Calculated properties

compound, symmetry, functional, V/N [Å3/atom]
trigonal ordered Cd0.5Zn0.5S0.5Se0.5, No. 156, PBE+D3(BJ), 24